Calculated properties

compound  symmetry  case  theory  N(E) within ~0.4 eV of E_F [states/eV per atom]
cubic GaRhLi2  F-43m  neutral Va_Rh, 32-site supercell  vdW-DF  0.344